Calculated properties

At the BLYP level, orthorhombic PtRuV2 (Cmmm, orthorhombic) shows a N(E) within ~0.4 eV of EF of 0.855 states/eV per atom.

At the GGA-PBEsol level, tetragonal Pt2Au9Mn (P4/mmm, tetragonal) shows a N(E) within ~0.4 eV of EF of 0.431 states/eV per atom, a spin polarization near EF of -15.60 % and a highest spin magnetic moment among all atomic sites of 4.007 Bohr magnetons.

According to rev-vdW-DF2, trigonal W2V2S7Te (P3m1, trigonal) (on the lattice of Nb2W2S7Te) has a N(E) within ~0.4 eV of EF of 0.317 states/eV per atom, a spin polarization near EF of -23.74 % and a highest spin magnetic moment among all atomic sites of 0.762 Bohr magnetons.

At the r²SCAN level, rhombohedral In4SbAs3Ge4S4 (R3m, rhombohedral) shows a N(E) within ~0.4 eV of EF of 0.053 states/eV per atom.

According to GGA-PBEsol, orthorhombic Co3Sr2O3S2 (Pbam, orthorhombic) (remark: not the ground state) has a N(E) within ~0.4 eV of EF of 0.856 states/eV per atom, a spin polarization near EF of -39.28 % and a highest spin magnetic moment among all atomic sites of 1.723 Bohr magnetons.

According to WC, trigonal Co8W2TiTa (P3m1, trigonal) has a N(E) within ~0.4 eV of EF of 1.471 states/eV per atom.

According to GGA-PBEsol, Hf3TiTa4Si4 (Amm2) (-2% uniaxial strain along [010]) has a N(E) within ~0.4 eV of EF of 0.496 states/eV per atom, a strain energy of 7.984 meV per atom and a uniaxial normal stress (compression negative) of -7.547 GPa.

At the HSE03+SOC level, BaLuP2O8 (P-3m1) (-1% biaxial strain in the (0001) plane) shows a N(E) within ~0.4 eV of EF of 0.689 states/eV per atom, a strain energy of 1.349 meV per atom and a half-trace of the in-plane stress tensor (compression negative) of -1.415 GPa.

At the rev-vdW-DF2 level, hexagonal Sn2InAg9 (P-6m2, hexagonal) (+1.5% biaxial strain in the (0001) plane) shows a N(E) within ~0.4 eV of EF of 0.309 states/eV per atom.

According to HSE, tetragonal Nb2WTaSi4As4 (I4mm, tetragonal) (on the lattice of TaWNb2Si4P4) has a N(E) within ~0.4 eV of EF of 0.195 states/eV per atom.

According to GGA-PBEsol, monoclinic Sn2AuSb3 (Cc, monoclinic) has a N(E) within ~0.4 eV of EF of 0.201 states/eV per atom.

According to GGA-PBEsol, HfScIr2 (P42/mmc) (+1.2% uniaxial strain along [100]) (remark: doubtful: the cells may differ in a second way, such as a distortion that only some of them made, so their differences needn't come from the stated change) has a N(E) within ~0.4 eV of EF of 0.584 states/eV per atom.

According to HSE, Ti3C2Si (P63/mmc) has a N(E) within ~0.4 eV of EF of 0.256 states/eV per atom.

At the GGA-PBEsol level, rhombohedral Gd3CdO (R-3m, rhombohedral) (-3% uniaxial strain along [0001], other dimensions held) (remark: doubtful: the average over energy may be far from the value at the Fermi level itself, and can even change the other way) shows a N(E) within ~0.4 eV of EF of 1.012 states/eV per atom.

At the DFT-LDA level, SbGa5N5As (P3m1) shows a N(E) within ~0.4 eV of EF of 0.076 states/eV per atom.

According to r²SCAN, rhombohedral Sb3Ga4P6As (R3m, rhombohedral) has a N(E) within ~0.4 eV of EF of 0.298 states/eV per atom.

According to r²SCAN, rhombohedral Y2SbTe (R-3m, rhombohedral) has a N(E) within ~0.4 eV of EF of 0.392 states/eV per atom.

According to DFT-LDA, monoclinic CuTlO (P2_1/m, monoclinic) has a N(E) within ~0.4 eV of EF of 0.193 states/eV per atom.

According to GGA-PBEsol, triclinic Ag12PtNi (P-1, triclinic) has a N(E) within ~0.4 eV of EF of 0.440 states/eV per atom.

At the PBEsol+SOC level, orthorhombic BiIn2IrO8 (Cmmm, orthorhombic) (+1.6% biaxial strain in the (001) plane) shows a N(E) within ~0.4 eV of EF of 0.282 states/eV per atom, a highest spin magnetic moment among all atomic sites of 0.590 Bohr magnetons and a magnitude of the largest atomic orbital magnetic moment of 0.012 Bohr magnetons.

According to GGA-PBEsol, monoclinic NiCr5Te8 (P2/m, monoclinic) has a N(E) within ~0.4 eV of EF of 0.512 states/eV per atom, a spin polarization near EF of 35.75 % and a highest spin magnetic moment among all atomic sites of 2.994 Bohr magnetons.

According to r²SCAN, orthorhombic In5Pd8Ni (Amm2, orthorhombic) has a N(E) within ~0.4 eV of EF of 0.427 states/eV per atom.

According to GGA-PBEsol, trigonal Sn5Ge10Pb (P3m1, trigonal) (+2% biaxial strain in the (0001) plane) has a N(E) within ~0.4 eV of EF of 0.139 states/eV per atom and a half-trace of the in-plane stress tensor (compression negative) of 2.075 GPa.

According to LDA (VWN), CoPt3 (Pm-3m) (spins up-up-down-down) has a N(E) within ~0.4 eV of EF of 1.539 states/eV per atom, a highest spin magnetic moment among all atomic sites of 1.924 Bohr magnetons and a total energy relative to the calculation initialised with parallel magnetic moments of 60.81 meV per Co atom. When CoPt3 (L1_2 ordered, Pm-3m) is measured, the ordered moment is 1.64 μB (for Co, bulk, chemically ordered, polarized neutron scattering).

According to HSE06+D3(BJ), triclinic C12H8N2Te4 (P-1, triclinic) (-1% biaxial strain in the (001) plane) has a N(E) within ~0.4 eV of EF of 0.071 states/eV per atom, a strain energy of 0.313 meV per atom and a half-trace of the in-plane stress tensor (compression negative) of -0.380 GPa.

At the r²SCAN+SOC level, Y5Ti3N8 (R-3m) (C2/m order with 50% unlike pairs) shows a N(E) within ~0.4 eV of EF of 0.278 states/eV per atom and a configurational energy (R-3m ordering taken as zero) of 0.000 meV per atom.

At the r²SCAN+rVV10 level, Co2Cu2In2BiSb (P1) (P1 order with 67% unlike pairs) shows a N(E) within ~0.4 eV of EF of 0.543 states/eV per atom.

According to HSE06+D3(BJ), AsS (Cmc21) has a N(E) within ~0.4 eV of EF of 0.308 states/eV per atom.

According to vdW-DF2, orthorhombic CdCu2GeS2Te2 (Ama2, orthorhombic) (+2.4% biaxial strain in the (100) plane) has a N(E) within ~0.4 eV of EF of 0.206 states/eV per atom.

At the GGA-PBEsol level, rhombohedral Al2Ag2Co (R3m, rhombohedral) (spins alternating (0001) planes) shows a N(E) within ~0.4 eV of EF of 0.625 states/eV per atom, a highest spin magnetic moment among all atomic sites of 0.962 Bohr magnetons and a relative energy (reference: run with ferromagnetic initial moments) of -3.69 meV per Co atom.

At the SCAN level, TaNb5P6 (Amm2) (-3% biaxial strain in the (100) plane) shows a N(E) within ~0.4 eV of EF of 0.226 states/eV per atom.

According to r²SCAN+rVV10, monoclinic Nb3WS7Te (Pm, monoclinic) (at 1.5 GPa) has a N(E) within ~0.4 eV of EF of 0.543 states/eV per atom.